DFT results

Li3Mn3Sb2(0 0 1) surface (space group Cm) was studied in r²SCAN, where its surface energy σ equals 0.50 J/m^2. Sc3HfTc2Al2(2 1 1) surface (space group Pn-3m) was studied in r²SCAN (remark: perhaps lowered by a distortion), where its surface energy σ equals 2.02 J/m^2. Within GGA-PBEsol, In3O2(0001) surface (space group P-3m1) is found to have a surface energy σ of 0.22 J/m^2. The (111) surface of Cs2GeCl3F (space group Pnma) was studied in r²SCAN, where its surface energy σ equals 0.14 J/m^2. SrAcGaTiO6(2 1 1) surface (space group P42/mmc) was studied in r²SCAN, where its surface energy σ equals 1.47 J/m^2. ordered ZrSe2.5S0.5(1 0 -2) surface (space group Pm) was studied in r2SCAN+rVV10, where its surface energy σ equals 0.36 J/m^2. Within r2SCAN+rVV10, CdGa2SnP4(1 1 0) surface (space group P-42m) is found to have a surface energy σ of 0.89 J/m^2. RbKAs(0001) surface (space group R-3m) was studied in r²SCAN, where its surface energy σ equals 0.23 J/m^2.